evGW@r2SCAN run on SrBi2HfO6 (R3, rhombohedral), under 4 GPa finished: calculated bandgap = 4.37 eV
PBEsol run on Ga3InP3Sb (Amm2, orthorhombic) finished: formation energy from the elements = -0.26 eV/atom
PET-OMAD-S (machine-learned potential) run on Mo4InC2As (P-6m2, hexagonal) finished: Voigt–Reuss–Hill shear modulus = 74.99 GPa, E_VRH = 198.0 GPa, C11 = 257.4 GPa, C12 = 122.4 GPa, C13 = 153.7 GPa, C33 = 285.9 GPa
PBEsol run on Pb2GeSi2 (R-3m, rhombohedral) finished: density of states within about 0.2 eV of the Fermi energy = 0.328 states/eV per atom
PET-OMat-S (machine-learned potential) run on HgGa4Sb4Te (R3m, rhombohedral), -1% strain applied along the [11-20] axis finished: lowest optical-branch frequency at the BZ center (negative for an imaginary mode) = 19.20 cm⁻¹
HSE03 run on ScInSe2 (P63/mmc) finished: cell volume per atom = 25.5 Å³/atom
B1WC run on chalcopyrite ZnSnN2, +2% strain applied along the [001] axis finished: calculated bandgap = 1.01 eV
PBEsol+DMFT run on Co2FeAl (Fm-3m), -3% biaxial strain in the (001) plane, other dimensions held finished: largest local d moment surviving at long times in the paramagnet = 2.467 Bohr magnetons, instantaneous d-shell moment (maximum over sites) = 2.703 Bohr magnetons